First-principles data

1. ZnO (P63mc) with Mo on 2.08% of the Zn sites (8.8×10²⁰ cm⁻³), periodic array of neutral dopants, at the undoped r2SCAN lattice, no spin-orbit coupling: LAK on r2SCAN geometries (remark: not checked against measurements) share of the conduction band edge on Mo 1.3 %, spin splitting of the conduction band edge (minority minus majority) 0.021 eV